Computed values

According to DFT (r2SCAN), ZrTiSi4 [Amm2, No. 38] has an electron-phonon interaction constant lambda of 0.170 and a 300 K electron mean free path of 14.79 nm.
According to DFT (r2SCAN), WMoPt2 [Pmmm, No. 47] has an electron-phonon interaction constant lambda of 0.651 and a 300 K electron mean free path of 4.442 nm.
At the DFT (r2SCAN) level, Ti6C5 [C2/m, No. 12] shows an electron-phonon interaction constant lambda of 0.231 and a 300 K electron mean free path of 12.02 nm.
At the DFT (r2SCAN) level, Mo5Pt3 [Cmmm, No. 65] shows an electron-phonon interaction constant lambda of 0.597 and a 300 K electron mean free path of 4.530 nm.
At the DFT (r2SCAN) level, IrCoCu2Al4 [Cmm2] (remark: doubtful) shows an electron-phonon interaction constant lambda of 0.146 and a 300 K electron mean free path of 68.02 nm.
According to DFT (PBEsol), ScAuGe [P63mc, No. 186] (uniaxial ε_[11-20] = +1%, ε_⊥ = 0) (remark: doubtful) has an electron-phonon interaction constant lambda of 0.224 and a 300 K electron mean free path of 45.17 nm.
According to DFT (r2SCAN), Li3Ga [Fm-3m, No. 225] (in the Li3Au lattice) (remark: doubtful: two programs disagree under PBEsol) has an electron-phonon interaction constant lambda of 0.596.
At the DFT (PBEsol) level, Au2Al [Cmc21, No. 36] shows an electron-phonon interaction constant lambda of 0.430 and a 300 K electron mean free path of 10.39 nm.
According to DFT (r2SCAN), Ta3NbCN3 [Pm] has an electron-phonon interaction constant lambda of 0.324 and a 300 K electron mean free path of 5.732 nm.
According to DFT (r2SCAN), TaW2MoAs4 [Amm2, No. 38] (in the TaW2MoP4 lattice) has an electron-phonon interaction constant lambda of 0.260 and a 300 K electron mean free path of 9.395 nm.
At the DFT (r2SCAN) level, ZrNbMoPd [F-43m, No. 216] shows an electron-phonon interaction constant lambda of 0.443 and a 300 K electron mean free path of 4.119 nm.
At the DFT (r2SCAN) level, ZrTiW [Imma, No. 74] shows an electron-phonon interaction constant lambda of 0.646 and a 300 K electron mean free path of 1.827 nm.
At the DFT (r2SCAN) level, AuPd [Pmma] (on the lattice of AuAg) shows an electron-phonon interaction constant lambda of 0.232 and a 300 K electron mean free path of 19.20 nm.
According to DFT (r2SCAN), Mo3W [Pm-3n, No. 223] (in the Ta3W lattice) has an electron-phonon interaction constant lambda of 0.354 and a 300 K electron mean free path of 6.625 nm.
At the DFT (r2SCAN) level, Y2Si3 [Fdd2, No. 43] shows an electron-phonon interaction constant lambda of 0.409 and a 300 K electron mean free path of 5.385 nm.
According to DFT (r2SCAN), HfTiB4 [Immm, No. 71] has an electron-phonon interaction constant lambda of 0.120 and a 300 K electron mean free path of 39.26 nm.